Simulation summary

RPBE//r2SCAN+rVV10 predicts that initially bare Ag(100), after adsorbing 6.0 O per nm² (1.33 nm² cell) (remark: r2SCAN+rVV10 missed its lab check on level shifts) has a work function of 4.80 eV and a work function change relative to the unmodified surface of 0.75 eV.

r2SCAN predicts that a freestanding 1.07 nm (001) film of TiSi₂ (Cmcm, orthorhombic) (thickness of 6 atomic planes) (remark: this method missed its lab check on elements' work functions) has a work function of 4.52 eV.

rev-vdW-DF2 predicts that SiCl-covered Si/Ti-terminated Ti₅Si₃(0001) (periodic surface cell of 1.44 square nanometres) (remark: at best metastable in rev-vdW-DF2) has a work function Φ at 6.9 nm⁻² of 5.46 eV, a mean Bader charge per adsorbate at 6.9 per nm² of -0.36 e, a work function Φ at 9.0 nm⁻² of 5.52 eV and a mean Bader charge per adsorbate at 9.0 per nm² of -0.28 e.

rev-vdW-DF2 gives atomic oxygen adsorbed as a layer on Ir(100) (periodic surface cell of 1.19 square nanometres) a work function Φ at 0.8 nm⁻² of 5.88 eV, a mean Bader charge per adsorbate at 0.8 per nm² of -0.73 e, a work function Φ at 2.5 nm⁻² of 6.03 eV, a mean Bader charge per adsorbate at 2.5 per nm² of -0.73 e, a work function Φ at 5.0 nm⁻² of 6.29 eV and a mean Bader charge per adsorbate at 5.0 per nm² of -0.71 e.

rev-vdW-DF2 predicts that a CH₃CH(CH₂)CH₃ overlayer on Al-terminated D023-ZrAl₃(110) (periodic surface cell of 1.47 square nanometres) has a work function Φ at 2.7 nm⁻² of 4.15 eV, a mean Bader charge per adsorbate at 2.7 per nm² of -0.75 e, a work function Φ at 3.4 nm⁻² of 4.36 eV, a mean Bader charge per adsorbate at 3.4 per nm² of -0.71 e, a work function Φ at 4.1 nm⁻² of 4.39 eV and a mean Bader charge per adsorbate at 4.1 per nm² of -0.70 e.

r2SCAN gives a free-standing 0.45 nm diameter [111] nanowire of OsAl (Pm-3m) (6 atoms per repeat, as Al3Os3) (remark: this method missed its lab check on elements' work functions) a work function of 4.48 eV.